Calculations on B₂H₆/Si₀.₅Ge₀.₅(100)-p(2×2), bare surface, buckled dimers (intact molecule, surface coverage 0.82 nm^-2) with ωB97M-V//r2SCAN+rVV10 (remark: the same calculation in r2SCAN+rVV10 missed its lab check; one random arrangement of the alloy) yield a binding energy to the surface (negative if bound) of -0.45 eV.

With rev-vdW-DF2//r2SCAN+rVV10, we obtain for acetylacetone (enol) adsorbed on fluorinated rutile SnO2(110), with 4.7 terminal F and 4.7 bridging F per nm² (intact molecule, surface coverage 0.78 nm^-2) (remark: not checked against measurements; depends on the slab's thickness) a binding energy to the surface (negative if bound) of -0.76 eV.

With r2SCAN+rVV10, we obtain for SiMe3(OEt) adsorbed on bare Co(0001) (intact molecule, surface coverage 0.68 nm^-2) (remark: this method missed its lab check) a binding energy to the surface (negative if bound) of -0.92 eV.

With r2SCAN+rVV10, we obtain for SiHMe3 adsorbed on bare monoclinic HfO2(-111) (intact molecule, surface coverage 0.76 nm^-2) (remark: not checked against measurements) a binding energy to the surface (negative if bound) of -0.92 eV.

With vdW-DF2, we obtain for Zr(NMe2)4 adsorbed on Ir(111), with a quarter layer of O in fcc hollows (2×2) (intact molecule, surface coverage 0.98 nm^-2) (remark: not checked against measurements) a binding energy to the surface (negative if bound) of -2.25 eV.

With r2SCAN+rVV10, we obtain for SOCl₂ on amorphous SiO₂ with 4.1 OH/nm² (intact molecule, surface coverage 0.69 nm^-2) (remark: this method missed its lab check; one small patch, and a learned potential made the glass; the surface is metastable, as it has a lower form) a binding energy to the surface (negative if bound) of -0.70 eV.

With rev-vdW-DF2, we obtain for MoOCl₄ adsorbed on Mo(110)-(2×1)-O with 0.5 ML O in threefold hollows (intact molecule, surface coverage 0.89 nm^-2) (remark: not checked against measurements; partly dissociated, with a bond stretched by over 18%; at best metastable, as a reacted form is lower in r2SCAN+rVV10) a binding energy to the surface (negative if bound) of -2.67 eV.

Calculations on SiH3(NMe2) adsorbed on bare AlN(10-10) (intact molecule, surface coverage 1.08 nm^-2) with r2SCAN+rVV10 (remark: not checked against measurements; at best metastable, as a reacted form is lower in r2SCAN+rVV10) yield a binding energy to the surface (negative if bound) of -2.15 eV.

Calculations on Ti(OiPr)4 adsorbed on bare anatase TiO2(101) (intact molecule, surface coverage 0.52 nm^-2) with HSE06-D3//r2SCAN+rVV10 (remark: not checked against measurements; at best metastable, as a reacted form is lower in r2SCAN+rVV10) yield a binding energy to the surface (negative if bound) of -2.80 eV.

Calculations on ZrCl4 adsorbed on Ge(100)-(2×1), with one OH and one H on each dimer, and every OH on the same side of the row (coverage 0.78 per nm², intact) with HSE06-D3//r2SCAN+rVV10 (remark: not checked against measurements; at best metastable, as a reacted form is lower in r2SCAN+rVV10) yield a binding energy to the surface (negative if bound) of -1.75 eV.

With RPBE-D3//r2SCAN+rVV10, we obtain for aniline adsorbed on GaN(0001), with NH2 on three in four of the top Ga atoms and NH3 on the rest (coverage 0.95 per nm², intact) (remark: not checked against measurements; the slab has an unscreened polarization field) a binding energy to the surface (negative if bound) of -0.63 eV.

With ωB97M-V//r2SCAN+rVV10, we obtain for atomic N adsorbed on fluorinated monoclinic ZrO2(-111), with 18.0 F per nm² (coverage 0.75 per nm²) (remark: not checked against measurements; distant slab atoms move, so it may depend on the cell's size; the surface is metastable, as it has a lower form; a bond of the surface opens) a binding energy to the surface (negative if bound) of -0.53 eV and an adsorption energy E_ads, with ½ E(N₂) as the adsorbate reference of 4.47 eV.

With r2SCAN+rVV10, we obtain for HF on Si(100)-(2×1) with each dimer atom capped by a single Br (intact molecule, surface coverage 0.85 nm^-2) (remark: not checked against measurements) a binding energy to the surface (negative if bound) of -0.25 eV.

Calculations on AlMe3 adsorbed on amorphous Al2O3 with 7.2 F per nm² (intact molecule, surface coverage 0.90 nm^-2) with ωB97M-V//r2SCAN+rVV10 (remark: not checked against measurements; partly dissociated, with a bond stretched by over 18%; one small patch, and a learned potential made the glass; counts from the monomer, though the vapour can be largely dimers; the surface is metastable, as it has a lower form; at best metastable, as a reacted form is lower in r2SCAN+rVV10; a bond of the surface opens) yield a binding energy to the surface (negative if bound) of -1.44 eV.

With RPA@PBEsol//r2SCAN+rVV10, we obtain for AlCl3 adsorbed on bare wurtzite ZnO(10-10) (coverage 0.75 per nm², intact) (remark: not checked against measurements; counts from the monomer, though the vapour can be largely dimers) a binding energy to the surface (negative if bound) of -3.31 eV.

With RPBE//rev-vdW-DF2, we obtain for Al(acac)(CH3)2 adsorbed on Ni(111) (acac: acetylacetonate) (remark: the same calculation in rev-vdW-DF2 missed its lab check; some starts fell apart, so it may be short-lived) a ΔE_ads (negative for stable adsorption) of 1.18 eV and an E_f (vs. Al(s), CH₄(g), H₂O(g), H₂(g)) of 6.97 eV.

Calculations on AlMe3 adsorbed on GaAs(100)-(2×2), ending in As dimers with one H each (coverage 0.78 per nm², intact) with HSE06-D3//r2SCAN+rVV10 (remark: not checked against measurements; counts from the monomer, though the vapour can be largely dimers) yield a binding energy to the surface (negative if bound) of -1.10 eV.

Calculations on atomic H adsorbed on Cu(100), with half a layer of Cl in fourfold hollows (c(2×2)) (coverage 0.99 per nm²) with RPBE (remark: not checked against measurements) yield a binding energy to the surface (negative if bound) of -2.05 eV and an adsorption energy E_ads, with ½ E(H₂) as the adsorbate reference of 0.24 eV.

With rev-vdW-DF2, we obtain for the CH₃CH₂CH₃ adsorbate on the Al/Ir-terminated IrAl(110) facet (remark: this method missed its lab check) a ΔE_ads (negative for stable adsorption) of -0.36 eV and a formation energy relative to CH₄(g) and H₂(g) of 0.97 eV.

Calculations on Al(CH3)F2 adsorbed on Rh(111) with RPBE//rev-vdW-DF2 (remark: the same calculation in rev-vdW-DF2 missed its lab check; some starts fell apart, so it may be short-lived) yield a ΔE_ads (negative for stable adsorption) of -0.37 eV and an E_f (vs. Al(s), CH₄(g), HF(g), H₂(g)) of -2.25 eV.

With HSE06-D3//r2SCAN+rVV10, we obtain for BCl3 adsorbed on β-Si3N4(0001) with 6.0 NH2 and 6.0 NH per nm² (coverage 0.67 per nm², intact) (remark: not checked against measurements) a binding energy to the surface (negative if bound) of -1.82 eV.

Calculations on Co(Me-amd)2 adsorbed on Co/Si-terminated CoSi(100) (Me-amd: N,N'-dimethylacetamidinate) with r2SCAN+rVV10//rev-vdW-DF2 (remark: the same calculation in rev-vdW-DF2 missed its lab check; the energy of spin polarization is rev-vdW-DF2's; may be bound too weakly, as this method favours another spin; the slab's lower magnetic state isn't used) yield a ΔE_ads (negative for stable adsorption) of -4.98 eV.

Calculations on Br* on O-precovered, Si-terminated tetragonal MoSi₂(112) (12.1 O/nm²) (supercell area of 1.24 nm²) with rev-vdW-DF2 (remark: this method missed its lab check on clean surfaces; the surface itself rearranges; the layer has a lower arrangement that the search missed; may include a further rebuilding of the surface) yield a ΔE_ads (negative for stable adsorption) of -2.84 eV and a change in adsorption energy relative to the clean surface (positive = weaker binding) of 0.41 eV.

With r2SCAN+rVV10//rev-vdW-DF2, we obtain for CH3OH adsorbed on N-terminated ε-TaN(10-11) (remark: the same calculation in rev-vdW-DF2 missed its lab check) a ΔE_ads (negative for stable adsorption) of -1.66 eV and an energy of formation from CH₄(g), H₂O(g) and H₂(g) of -0.38 eV.

With RPBE//rev-vdW-DF2, we obtain for the WO₂Cl₂ adsorbate on W(110) (remark: the same calculation in rev-vdW-DF2 missed its lab check; a pose with a barely broken bond is lower; some starts fell apart, so it may be short-lived) a ΔE_ads (negative for stable adsorption) of -2.31 eV and an E_f (vs. W(s), HCl(g), H₂O(g), H₂(g)) of -3.30 eV.

With vdW-DF2, we obtain for MeSH adsorbed on TiN(111), with a full layer of O in the places of the next N, and H on one O in three (coverage 1.08 per nm², intact) (remark: not checked against measurements; an idealized termination) a binding energy to the surface (negative if bound) of -0.51 eV.

With RPBE//rev-vdW-DF2, we obtain for Si₂H₆ on SiCl-covered, Si-terminated CoSi₂(111) (SiCl coverage 5.4 nm⁻²) (supercell area of 1.12 nm²) (remark: the same calculation in rev-vdW-DF2 missed its lab check on clean surfaces) a ΔE_ads (negative for stable adsorption) of 0.27 eV and a change in adsorption energy relative to the clean surface (positive = weaker binding) of 0.08 eV.

With r2SCAN+rVV10//rev-vdW-DF2, we obtain for the CO adsorbate on Ru(0001) (remark: the same calculation in rev-vdW-DF2 missed its lab check) a ΔE_ads (negative for stable adsorption) of -2.22 eV and an energy of formation from CH₄(g), H₂O(g) and H₂(g) of 0.85 eV.

With RPBE//rev-vdW-DF2, we obtain for adsorbed Al(CH₃)₂I on Al-terminated Al₃Ti(110) (remark: the same calculation in rev-vdW-DF2 missed its lab check; an adsorbate has partly split; some starts fell apart, so it may be short-lived) a ΔE_ads (negative for stable adsorption) of -0.38 eV and an E_f (vs. Al(s), CH₄(g), HI(g), H₂(g)) of -0.04 eV.

Calculations on the C₂H₄ adsorbate on the Al/Co-terminated CoAl(110) facet with RPBE//rev-vdW-DF2 (remark: the same calculation in rev-vdW-DF2 missed its lab check) yield a ΔE_ads (negative for stable adsorption) of -0.61 eV and a formation energy relative to CH₄(g) and H₂(g) of 1.81 eV.

Calculations on Ni(Me-amd)2 adsorbed on Ni/Si-terminated NiSi(111) precovered with 2.6 Si per nm² (1.54 nm² cell, Me-amd: N,N'-dimethylacetamidinate) with rev-vdW-DF2 (remark: this method missed its lab check on clean surfaces; the surface itself rearranges) yield a ΔE_ads (negative for stable adsorption) of -3.66 eV and a change in adsorption energy relative to the clean surface (positive = weaker binding) of 1.21 eV.

Calculations on adsorption structure of WF₆ on bare, non-hydroxylated β-Ga₂O₃(010) (intact molecule, surface coverage 0.73 nm^-2) with RPBE-D3//r2SCAN+rVV10 (remark: not checked against measurements; the surface is metastable, as it has a lower form; at best metastable, as a reacted form is lower in r2SCAN+rVV10; a bond of the surface opens) yield a binding energy to the surface (negative if bound) of -1.50 eV.